With rev-vdW-DF2//r2SCAN+rVV10, we obtain for the reaction [C6H17N2Si]* + Mo(NtBu)2(NMe2)2 → NMe2* + [C6H17N2Si]Mo(NtBu)2(NMe2)* (Mo(NtBu)2(NMe2)2 = bis(tert-butylimido)bis(dimethylamido)molybdenum) at a full inhibitor layer of bis(dimethylamino)dimethylsilane (bound by SiMe2(NMe2)2 → SiC6H17N2* + ½ H2; 2.0 per nm²) on bare Mo(110) (1.54 nm² cell) (remark: not checked against measurements; a higher saddle may lie on the way; from a constrained structure, not a true saddle) an ETS relative to the separated reactants of 2.93 eV and a surface reaction barrier starting from the adsorbed state of 3.59 eV.